| compound | symmetry | method | remark | result |
|---|---|---|---|---|
| ZrBi2O5(011) slab | Pnma | r²SCAN | - | surface energy σ 0.50 J m-2 |
| Sr2ZrGe4O12 | P4/nbm | HSE | - | computed Eg (direct) 4.95 eV; computed band gap with SOC 4.93 eV |
| Pt7NiY6 | R-3 | r²SCAN | - | crystallographic density Dx 11.47 g/cm^3; cohesive energy of the solid 6.11 eV atom⁻¹; density of states at the Fermi level 0.358 per eV per atom |
| TiSr3N3H | Cmcm | r2SCAN+rVV10, with faces that a learned potential relaxed and DFT didn't | - | energy of formation of a 5 nm nanocrystal based on surface slabs optimised with an ML potential instead of DFT -1.017 eV atom⁻¹ |
| Zn4S3Cl2 | I-4m2 | r2SCAN+rVV10 | - | crystallographic density Dx 3.79 g/cm^3; decomposition energy (negative if stable) 4 meV per atom; cohesive energy of the solid 3.18 eV atom⁻¹ |
| Ca3ScAlSiS8 | P21/c | r²SCAN | - | V/N 22.7 Å³ per atom |
| In17Ir4La19 | P4/m | r²SCAN | the magnetic order is undecided | net magnetic moment μ 0.00 μ_B/atom |
| Ni3Mn3As4O16 | R32 | r2SCAN+U | - | shear modulus 58 GPa; Young's modulus E 153 GPa |
| FeW4N70F | P1 | r2SCAN+rVV10 | - | V/N 14.3 Å³ per atom |
| Sc3CO2(150) slab | Immm | r²SCAN | - | vacuum work function 2.01 eV |
| Gd4NiSi3O13 | P63 | r2SCAN, with faces that a learned potential relaxed and DFT didn't | - | energy of formation of a 5 nm nanocrystal based on surface slabs optimised with an ML potential instead of DFT -3.091 eV atom⁻¹ |
| CrTa11Ge24 | C222 | r²SCAN | - | net magnetic moment μ 0.07 μ_B/atom |